Simulation summary

compound  symmetry  case  functional  remark  result
monoclinic ZrO<sub>2</sub>  P2<sub>1</sub>/c  tantalum-chlorine pair (TaZr–ClO), charge -1, spin 1/2, on the O site with 3 Zr at a mean 2.09 Å, about C1 symmetry, nucleus: Zr with 6 O at 2.03 to 2.26 Å and 1 Cl at 2.60 Å, 3.64 Å from the atom with the most spin  PBEsol on HSE06 geometries  not checked against measurements; this charge is never the stable one; the sign means little, as η is near 1  ⁹¹Zr nuclear quadrupole coupling constant (NQCC) 36.1 MHz
clean Ta(110) surface  -  N atom (bonded to 2 C and Hf, and to Ta of the surface; one of 2 alike) of intact adsorbed HfCp(NMe2)3, adsorbate coverage of 0.81 per nm²  PBEsol ΔSCF on r2SCAN+rVV10 geometries  not checked against measurements; partly dissociated, with a bond stretched by over 18%  core-level N 1s binding-energy shift (relative to N bonded to 2 C and Hf in gaseous HfCp(NMe2)3, a mean over 3 such atoms, after adding the adsorbate-free surface's work function) 0.69 eV
surface reaction AlH<sub>3</sub>_ads → AlH<sub>2</sub>_ads + H_ads on RuAl(110), Al/Ru termination  -  -  rev-vdW-DF2  this method missed its lab check; the top lies below the separated reactants or products  activation barrier relative to the adsorbed reactant 0.03 eV; E<sub>a</sub>,app (from the gas-phase reactant) -3.86 eV
cation-codoped polar orthorhombic ZrO<sub>2</sub> containing Y (6.25% of cation sites) and Nb (6.25% of cation sites)  -  ε = +2% (biaxial), (001) film, Zr<sub>28</sub>Y<sub>2</sub>Nb<sub>2</sub>O<sub>64</sub> SQS supercell, uniform P reversal, spacer and polar layers trading places  DFT-PBEsol  the same calculation in r2SCAN+rVV10 missed its lab check; real films switch at far lower fields  theoretical intrinsic coercivity from the steepest slope of the polarization-reversal path, forward 22.6 MV/cm; intrinsic coercive field from the maximum slope of the switching path, backward 25.8 MV/cm
diamond cubic Si  Fd-3m  In on Si's site next to Te on Si's site, net spin 0 μB at charge +1 and 1 μB at charge 0  DD-r2SCAN  depends on the cell's size; from an extrapolated curve; such barriers missed their lab check, and real ones can be far lower  classical thermal barrier for electron capture from the 1D configuration-coordinate model, starting charge state +1 0.12 eV
α-Al<sub>2</sub>O<sub>3</sub>  R-3c  fluorine-carbon pair (FO–CO), charge +1, spin 1, about C1 symmetry, nucleus: O with 4 Al at 1.86 to 1.98 Å, 2.72 Å from the atom with the most spin  DD-PBE0 on HSE06 geometries  the ground state is unsure  ¹⁷O hyperfine coupling (A<sub>xx</sub> + A<sub>yy</sub> + A<sub>zz</sub>)/3 -12.3 MHz; axial component of the ¹⁷O hyperfine tensor, (A∥ − A<sub>iso</sub>)/2 -3.23 MHz; ¹⁷O NQCC 2.22 MHz; N↑ − N↓ in the atom's Voronoi cell 0.039 electrons
SiO<sub>2</sub>/Si(001)  -  O atom (bonded to 2 Si at 1.60 to 1.66 Å with an angle of 136°; 3.4 Å from the defect's centre; 0.6 Å into the Si from the interface) at a Si dangling bond (backed by three Si, a model of the Pb1 centre) with As in place of the Si (charge 0; 0.5 Å into the Si from the interface) in a stack  PBEsol ΔSCF on HSE06 geometries  atoms' shifts narrowly missed their lab check; one small model of the interface  E<sub>B</sub>(O 1s, with defect) − E<sub>B</sub>(O 1s, same atom without defect) 0.05 eV; initial-state contribution to the O 1s core-level shift relative to the same atom without the defect 0.05 eV; core-hole screening contribution to the O 1s shift with respect to the same atom in the absence of the defect 0.00 eV
gaseous ScCl2(NiPr2)  -  name: dichloro(diisopropylamido)scandium  ωB97M-V//ωB97X-D3(BJ)  not checked against measurements  vertical ionization energy 8.23 eV; adiabatic ionization energy 7.74 eV; E(neutral) − E(anion) with both at the neutral equilibrium geometry 0.11 eV; AEA 1.01 eV; vertical detachment energy (VDE) of the anion 1.37 eV
gas-phase dissociative ionization e⁻ + Cu(acac)(thf) → Cu(acac)⁺ + THF + 2 e⁻  -  acac: acetylacetonato, thf: tetrahydrofuran  r2SCAN-D4//ωB97X-D3(BJ)  not checked against measurements; the double hybrid and the other functionals disagree  thermochemical threshold at 0 K 8.24 eV
Pt2Si  I4/mmm  free-standing 0.4 nm thick (001) film, 3 atomic layers, both faces Si-terminated, 300 K, current along [010]  PBEsol on rescaled r2SCAN geometries  not checked against measurements  ballistic conductance per unit width at E − E<sub>F</sub> = -0.2 eV 1.65 G₀/nm; ballistic conductance per unit width at E − E<sub>F</sub> = -0.1 eV 1.54 G₀/nm; ballistic conductance per unit width at E − E<sub>F</sub> = +0.1 eV 1.66 G₀/nm; ballistic conductance per unit width at E − E<sub>F</sub> = +0.2 eV 1.71 G₀/nm
reaction Ni(dmap)2* → Ni(CH3N(CH3)CHCH(CH3)O)(dmap)* + H* on Ni/Si-terminated NiSi(111) precovered with 3.9 CH3 per nm²  -  1.54 nm² cell, dmap: 1-dimethylamino-2-propoxide  harmonic transition-state theory on RPBE//rev-vdW-DF2  a bond is so stretched that an adsorbate may be little more than its pieces; the layer rearranges into a higher form than its reference, and a lower one may exist; may be too fast, as any rise to the separated fragments isn't counted  log10 k<sub>f</sub>(200 °C) in s⁻¹ -8.6; log10 k<sub>f</sub>(300 °C) in s⁻¹ -4.7; log10 k<sub>f</sub>(400 °C) in s⁻¹ -1.9
wurtzite ZnO:Ce with 4.17% cation-site substitution and 4.17% of cation sites vacant for charge compensation  -  cell and ions relaxed to zero stress, one Zn<sub>44</sub>Ce<sub>2</sub>O<sub>48</sub> SQS cell, single ferroelectric domain  DFT-PBEsol  not checked against measurements  e33 piezoelectric coefficient 1.07 C/m2; e31 piezoelectric coefficient -0.65 C/m2; e15 piezoelectric coefficient -0.50 C/m2; e<sub>31</sub>,f -1.16 C/m2
amorphous InGaZnO_x (In/Ga/Zn molar ratio 2/1/1)  -  O atom (bonded to 1 In, 1 Ga and 2 Zn; to 1 In, 1 Ga and 1 Zn without the defect; 3.44 Å from the defect) at interstitial H (charge -1; as a hydroxyl; nearest metals Ga at 2.4 Å, In at 2.5 Å, Ga at 2.7 Å, Zn at 2.7 Å and In at 2.7 Å)  LAK on r2SCAN geometries  such values missed their lab check; a learned potential made the glass; metals trap two of the electrons, and in HSE06 such forms are almost never as stable as charge +1; includes a lasting rearrangement of the glass  NQCC C_Q for ¹⁷O 3.31 MHz
reaction SiCl* → Cl* + Si* on Si-terminated TaSi2(10-12) precovered with 11.8 Si per nm²  -  supercell area of 1.53 nm²  RPBE//rev-vdW-DF2  the surface itself rearranges; the layer rearranges into a higher form than its reference, and a lower one may exist  activation barrier relative to the adsorbed reactant 0.91 eV; reverse activation barrier from the separately adsorbed products 1.14 eV; ΔE<sub>TS</sub> relative to the clean surface (gas-phase reference for both) 0.18 eV
OH-terminated amorphous InGaZnO<sub>4</sub> (6.9 OH nm⁻²)  -  N atom (bonded to H, C and Si, and to Ga of the surface) of intact adsorbed SiH2(NHtBu)2, adsorbate coverage of 0.43 per nm²  PBEsol ΔSCF on r2SCAN+rVV10 geometries  its lab check passed, but had no case like this; one small patch, and a learned potential made the glass; the surface is metastable, as it has a lower form; a bond of the surface opens  N 1s BE (vs. E<sub>vac</sub> of the adsorbate-free surface, one-point calibration to experiment) 403.71 eV
Be<sub>4</sub>(NO<sub>3</sub>)<sub>6</sub>O in solid form  -  molecular crystal, space group Pa-3, 8 formula units per primitive cell  rev-vdW-DF2  this method missed its lab check on differences between like compounds; probably too high, as the crystal has no thermal expansion or disorder  ΔS<sub>subl</sub> (T = 298 K, P = 1 bar) 241 J/(mol K)
amorphous Ga-Zn oxide (Ga:Zn = 2:1)  -  Zn atom (neighbours O at 1.89, 1.96, 1.96 and 1.99 Å; nearest metal Ga at 2.83 Å), defect-free, quenched sample 6  HSE06 ΔSCF on r2SCAN geometries  not checked against measurements; a learned potential made the glass  E<sub>B</sub>(Zn 2p) − ⟨E<sub>B</sub>(Zn 2p, defect-free film)⟩ -0.13 eV
Ir in place of one Mo atom 1.7 Å below the Si-terminated hexagonal MoSi2(10-11) surface  -  -  r2SCAN+rVV10 on rescaled rev-vdW-DF2 geometries  the same calculation in rev-vdW-DF2 missed its lab check on pure metals  reaction energy ΔE for host + Ir(s) → Ir-substituted host + Mo(s) 0.03 eV; impurity segregation energy, E(this site) − E(same site type 4.6 Å deep) -0.57 eV
isolated Au adatom on Al(111) under 3% biaxial tensile strain  -  -  r2SCAN+rVV10  -  minimum adatom–Al distance in the ground-state adsorption geometry 2.48 Å; height h at the preferred adsorption site, above the top atom of the clean surface 1.69 Å; Bader charge at the most stable site -1.47 e; absolute value of the Hirshfeld-projected spin moment on the adatom, most stable site 0.00 μ_B; hcp−fcc hollow-site energy difference 0.041 eV
hydroxylated (010) surface of β-Ga<sub>2</sub>O<sub>3</sub> with terminal and bridging OH densities of 5.8 and 5.8 nm⁻², respectively  -  reaction OH* + EtOH → OEt* + H2O (surface group's replacement), 1.37 nm² supercell  transition-state theory on RPBE//r2SCAN+rVV10  not checked against measurements; the barrier may be largely the molecule's release from another site  common logarithm of the barrier-crossing frequency per free site, in s⁻¹, from the gas at 1 Torr and 100 °C -6.8; common logarithm of the barrier-crossing frequency per free site, in s⁻¹, from the gas at 1 Torr and 200 °C -5.2; common logarithm of the barrier-crossing frequency per free site, in s⁻¹, from the gas at 1 Torr and 300 °C -4.2; common logarithm of the barrier-crossing frequency per free site, in s⁻¹, from the gas at 1 Torr and 400 °C -3.4
protonolysis reaction Ta(OH)<sub>2</sub>Br<sub>3</sub>(g) + H<sub>2</sub>O(g) → Ta(OH)<sub>3</sub>Br<sub>2</sub>(g) + HBr(g)  -  -  ωB97X-D3(BJ)  -  ΔS<sub>TS</sub> (298 K, 1 bar, singlet, step 2 of 2, vs. separated reactants) -150.1 J/(mol K); ΔE<sub>ZPE</sub> (separated reactants → transition state of singlet step 2 of 2) -5.4 kJ mol⁻¹
one H<sub>2</sub> molecule on pristine freestanding 1L 1H-WS<sub>2</sub>  -  -  rev-vdW-DF2 on r2SCAN+rVV10 geometries  r2SCAN+rVV10 missed its lab check on the few such cases measured; bonds of the sheet break open; one such state, which may not be the lowest  energy of the dissociated, chemisorbed fragments relative to the free molecule 2.84 eV
reaction Rh(acac)(cod)* → Rh(acac)* + cod* on Rh(111) precovered with 5.1 H per nm²  -  1.57 nm² cell, acac: acetylacetonate, cod: 1,5-cyclooctadiene  rev-vdW-DF2  this method missed its lab check on clean surfaces' barriers; only an estimate, as no saddle converged  activation barrier relative to the adsorbed reactant 1.96 eV
aqueous-phase rupture of the Si–Ge linkage in SiH<sub>3</sub>-GeH<sub>3</sub>, a cluster mimicking SiGe, by OH⁻ in the presence of N(CH<sub>3</sub>)<sub>4</sub>⁺  -  3 additional explicit water molecules, 1 M preassociated etchant, associative pathway  ωB97M-V/C-PCM//B3LYP-D4  this method missed its lab check; the change with temperature is unreliable; ωB97M-V's barriers for Ge and SiGe are far above those from measured etch rates  log10 of the Eyring rate constant per bond (s⁻¹) at 80 °C and 1 M preassociated etchant 5.6